Simulation summary

Crystal  Case  Functional  Remark  Infrared intensity (per cell, field normal to the surface) [km/mol]
a-SiO2 surface at a coverage of 4.1 OH/nm²  band of the C-C stretch of CH3 bonded to C (mixed with the rock of CH3 bonded to C; N-C stretch of CH3 bonded to N; the higher in wavenumber of 2 such; one mode per cell) at the reacting site after the step (O)2Hf(NEtMe)2* + H2O → (O)2Hf(NEtMe)(OH)* + HNEtMe (earlier: Hf(NEtMe)4 binds at O-H and loses NEtMe as HNEtMe, then the grafted group loses NEtMe as HNEtMe to another O-H), 1.5 nm² cell  PBEsol  not checked against measurements; one small patch, and a learned potential made the glass; the product may have lower forms  140